Calculated properties

Crystal & Symmetry & System & Functional & Remark & Result & experiment \\
\hline
Ca2BiNbO6 & C2/m & - & TASK & - & reciprocal of the direction-averaged inverse hole effective mass 0.525 m₀ & - \\
CsS$_{3}$Cl & R3m & - & DFT-PBEsol & doubtful & reciprocal of the direction-averaged inverse hole effective mass 7.186 m₀ & - \\
B8 MgTe & - & ε = +1% along [1$\bar{1}$00], all other strain components zero & HLE17 & - & reciprocal of the direction-averaged inverse hole effective mass 0.384 m₀ & - \\
AgAlSiS$_{4}$ & I$\bar{4}$ & - & DFT-PBEsol & - & reciprocal of the direction-averaged inverse hole effective mass 1.329 m₀ & - \\
C7H7ClO4 & P-1 & - & r2SCAN+D3(BJ) & doubtful & reciprocal of the direction-averaged inverse hole effective mass 5.072 m₀ & - \\
β-O & - & under biaxial strain of +2% in the (0001) plane & r2SCAN+D3(BJ) & doubtful & reciprocal of the direction-averaged inverse hole effective mass 4.935 m₀ & - \\
C$_{51}$H$_{33}$Cl$_{3}$O$_{4}$S$_{4}$ & P1 & at p = 2 GPa & r2SCAN+D3(BJ)-ATM & doubtful: the cell isn't fully relaxed & reciprocal of the direction-averaged inverse hole effective mass 3.833 m₀ & - \\
2H-GaAs & - & - & TASK & - & reciprocal of the direction-averaged inverse hole effective mass 0.184 m₀ & GaAs (F-43m): hole mass 0.5 m_e (298 K) \\
ordered InSe$_{0.5}$S$_{0.5}$ & P2$_{1}$/m & - & r2SCAN+D3(BJ) & - & reciprocal of the direction-averaged inverse hole effective mass 0.289 m₀; modulus of rigidity (Hill average) 15.34 GPa; E$_{VRH}$ 38.93 GPa & - \\
Cs2AgAuCl6 & I4/mmm & - & rSCAN & - & reciprocal of the direction-averaged inverse hole effective mass 0.373 m₀ & - \\
WO3 & Pbcn & - & HSEsol & doubtful & reciprocal of the direction-averaged inverse hole effective mass 1.753 m₀ & - \\
H$_{2}$Ca$_{2}$O$_{3}$ & P$\bar{3}$m1 & - & GLLB-SC & doubtful & reciprocal of the direction-averaged inverse hole effective mass 2.086 m₀ & - \\
YGaI2Cl2 & P-1 & -1% biaxial strain in the (001) plane & DFT-r2SCAN & - & reciprocal of the direction-averaged inverse hole effective mass 0.756 m₀ & - \\
Na$_{2}$MgZrSeS$_{3}$ & C2/m & ordering with C2/m symmetry, 50% of pairs unlike & DFT-PBEsol & - & reciprocal of the direction-averaged inverse hole effective mass 0.547 m₀; total-energy difference E − E(ordered Pm) -4.841 meV per atom & - \\
HfO2 & P42/nmc & - & DFT-r2SCAN & doubtful & reciprocal of the direction-averaged inverse hole effective mass 1.267 m₀ & - \\
chalcopyrite MgSiP$_{2}$ & - & uniaxial strain ε = -4.5% along [110] & MS-B86bl & - & reciprocal of the direction-averaged inverse hole effective mass 0.475 m₀ & - \\
AgCN & R3m & - & TASK & - & reciprocal of the direction-averaged inverse hole effective mass 1.456 m₀ & - \\
GaAl3BN5 & R3m & - & mBJ & - & reciprocal of the direction-averaged inverse hole effective mass 0.771 m₀ & - \\
zincblende Si$_{0.5}$Ge$_{0.5}$ & - & uniaxial strain ε = +2% along [001] & GFN1-xTB (tight binding) & doubtful: the gap is so narrow that the bands may be inverted & reciprocal of the direction-averaged inverse hole effective mass 0.220 m₀ & - \\
AgS2TaO7 & Cmcm & - & rev-vdW-DF2 & - & reciprocal of the direction-averaged inverse hole effective mass 3.653 m₀ & - \\
ZnSiO$_{3}$ ilmenite & - & under biaxial strain of -1% in the (10$\bar{1}$0) plane & PBEsol+D3 & doubtful & reciprocal of the direction-averaged inverse hole effective mass 1.892 m₀ & - \\
POF & P2$_{1}$ & uniaxial strain ε = +3.6% along [001] & r2SCAN+D3(BJ) & doubtful & reciprocal of the direction-averaged inverse hole effective mass 1.125 m₀ & - \\
C$_{8}$H$_{5}$ClN$_{4}$ & P$\bar{1}$ & - & r2SCAN+D3(BJ) & - & reciprocal of the direction-averaged inverse hole effective mass 2.075 m₀ & - \\
C6H10INO2 & P-1 & - & rVV10 & doubtful: the cell isn't fully relaxed & reciprocal of the direction-averaged inverse hole effective mass 3.069 m₀ & - \\